DFT results

- Y8Se3S4 (space group C2/m): DFT-r2SCAN nearest neighbours (Y–S) 2.68 Å, nearest neighbours (Y–Se) 2.80 Å